{"formula": "pristine Ru(0001)", "case": "tetrakis(dimethylamido)hafnium adsorbed on a full inhibitor layer of pyridine (bound by pyridine → pyridine*; 2.5 per nm²), less one molecule per cell,, 1.57 nm² cell, gas at 10 Pa", "xc": "transition-state theory on optB88-vdW//r2SCAN+rVV10", "remark": "not checked against measurements; with estimated vibrations", "log10 of the equilibrium site occupancy (fraction of sites) by the intact molecule at 250 °C, neglecting reactions": -3.9}
{"formula": "amorphous SiO2 with 4.1 OH per nm²", "case": "bis(cyclopentadienyl)cobalt adsorbed on a full inhibitor layer of bis(dimethylamino)dimethylsilane (bound by SiMe2(NMe2)2 + H* → SiC4H12N* + C2H7N; 2.1 per nm²), less one molecule per cell,, 1.45 nm² cell, gas at 10 Pa", "xc": "transition-state theory on rev-vdW-DF2//r2SCAN+rVV10", "remark": "not checked against measurements; one patch of a glass that a learned potential made; the reference layer relaxed to a lower form; the slab has a lower form; with estimated vibrations", "log10 of the equilibrium site occupancy (fraction of sites) by the intact molecule at 250 °C, neglecting reactions": -7.1}